Computed values

compound & space group & case & theory & remark & result \\
\hline
Rb$_{2}$VCl$_{5}$Br & #107 & In at the vanadium position (In$_{\mathrm{V}}$), 1 out of 4 & DFT (r2SCAN) & - & net spin magnetization integrated over the cell 2 μ_B \\
K$_{2}$H$_{2}$MnOF$_{5}$ & #11 & neutral F vacancy (V$_{\mathrm{F}}$) (next to 1 H and 1 Mn), 44-site supercell & DFT (r2SCAN) & not the ground state & net spin magnetization integrated over the cell 17 μ_B; maximum atom-resolved spin moment 4.144 μ_B \\
MgZn4S4Se & Imm2 & Ga substituting for Mg, 1 in 5 & r2SCAN+D4 & - & net spin magnetization integrated over the cell 0.986 μ_B; maximum atom-resolved spin moment 0.264 μ_B \\
Ba$_{2}$MgGe$_{2}$O$_{7}$ & #113 & In at the Ge position (In$_{\mathrm{Ge}}$), 1 out of 4 & r2SCAN+rVV10 & - & net spin magnetization integrated over the cell 1 μ_B; maximum atom-resolved spin moment 0.324 μ_B \\
Ba$_{2}$AuInO$_{4}$ & #123 & neutral Ba vacancy (V$_{\mathrm{Ba}}$), 32-site supercell & r2SCAN+rVV10 & doubtful: the moment doesn't fit the electron count, so bands are partly filled on this k-mesh & net spin magnetization integrated over the cell 1.778 μ_B; maximum atom-resolved spin moment 0.160 μ_B \\
Ga$_{2}$TeSe & #187 & neutral Ga vacancy (V$_{\mathrm{Ga}}$) (next to 1 Ga and 3 Se), 32-site supercell & r2SCAN+D4 & doubtful: the moment doesn't fit the electron count, so bands are partly filled on this k-mesh & net spin magnetization integrated over the cell 0.556 μ_B; maximum atom-resolved spin moment 0.036 μ_B \\
MgB$_{4}$ (magnesium tetraboride) & #62 & Ta at the Mg position (Ta$_{\mathrm{Mg}}$), 1 out of 8 & DFT (r2SCAN) & - & net spin magnetization integrated over the cell 0.926 μ_B; maximum atom-resolved spin moment 0.389 μ_B \\
Ca$_{3}$SbBr$_{3}$ & #221 & Si at the Sb position (Si$_{\mathrm{Sb}}$), 1 out of 4 & AM05 & doubtful: the moment doesn't fit the electron count, so bands are partly filled on this k-mesh & net spin magnetization integrated over the cell 0.778 μ_B; maximum atom-resolved spin moment 0.325 μ_B \\
V$_{2}$SnO$_{6}$ & #162 & neutral Sn interstitial (Sn$_{\mathrm{i}}$), 27-site supercell & PBEsol+SOC & doubtful: the result may owe much to the strain of another method's geometry & net spin magnetization integrated over the cell 6.904 μ_B; maximum atom-resolved spin moment 1.028 μ_B \\
ZnPo & F-43m & neutral Zn interstitial, 32-atom cell & DFT-LDA & - & net spin magnetization integrated over the cell 0.000 μ_B; maximum atom-resolved spin moment 0.000 μ_B \\
Ba2WO5 & Pnma & Sc substituting for W, 1 in 4 & DFT-LDA & - & net spin magnetization integrated over the cell 3.002 μ_B; maximum atom-resolved spin moment 0.750 μ_B \\
Mg3ZnO4 & C2/m & Li substituting for Mg (site 3 of 3), 1 in 12 & DFT (r2SCAN) & - & net spin magnetization integrated over the cell 1 μ_B; maximum atom-resolved spin moment 0.208 μ_B \\
MnCo2Ge & Fm-3m & Pt substituting for Mn, 1 in 8 & DFT (r2SCAN) & - & net spin magnetization integrated over the cell 39.01 μ_B; maximum atom-resolved spin moment 3.313 μ_B \\
CoPt$_{5}$ & #38 & neutral interstitial O atom (O$_{\mathrm{i}}$), 36-site supercell & hybrid DFT (HSE06) & doubtful & net spin magnetization integrated over the cell 21.96 μ_B \\
Cs$_{2}$NaTlF$_{6}$ & #225 & Si at the Tl position (Si$_{\mathrm{Tl}}$), 1 out of 4 & TASK & doubtful & net spin magnetization integrated over the cell 1.006 μ_B \\
Zn$_{4}$S$_{3}$Se & #26 & Ga at the Zn position (Ga$_{\mathrm{Zn}}$) (site 2 of 4), 1 out of 16 & DFT (PBEsol) & doubtful: the moment doesn't fit the electron count, so bands are partly filled on this k-mesh & net spin magnetization integrated over the cell 0.630 μ_B; maximum atom-resolved spin moment 0.156 μ_B \\